r2SCAN run on Rh₂NiV₅(0 0 1) surface (P4̄m2) finished: workfunction = 4.7 eV
r2SCAN run on Ta₄Ti₉NaNS₂₅ (P1) finished: bulk modulus B0 = 25 GPa
r2SCAN run on MgAs₂O₆(1 1 0) surface (Pbcn) finished: ionization potential (IP) = 8.1 eV
r2SCAN+rVV10 run on Cs2Cu2TiSnO6 (P21/m) finished: enthalpy of formation = -1.9 eV per atom